Calculated properties

r2SCAN+D3(BJ)-ATM run on InGaN2(010) surface (#8), 6.7 Å film finished: VBM depth below vacuum = 5.67 eV
PBE run on GeSnO4(001) surface (#14), 7.7 Å film finished: VBM depth below vacuum = 7.21 eV
PBEsol+D3 run on Ga3P2As(11-20) surface (#156), 5.8 Å film finished: VBM depth below vacuum = 5.29 eV
r2SCAN+D3(BJ)-ATM run on Ga5PAs4(11-20) surface (#160), 8.1 Å film finished: VBM depth below vacuum = 5.30 eV
LDA run on CdCl2 (cadmium dichloride), two-dimensional crystal finished: VBM depth below vacuum = 8.07 eV
PBEsol run on SnSi5(010) surface (#44), 17.8 Å film, hydrogen-capped finished: VBM depth below vacuum = 4.25 eV
RPBE run on wurtzite AlAs (P63mc), (11-20) surface, 10.0 Å film finished: VBM depth below vacuum = 5.25 eV; vs experiment: AlAs (F-43m): ionisation energy 6 eV
LDA run on Ga2SeS (#156), two-dimensional crystal, 2 layers (remark: doubtful) finished: VBM depth below vacuum = 6.21 eV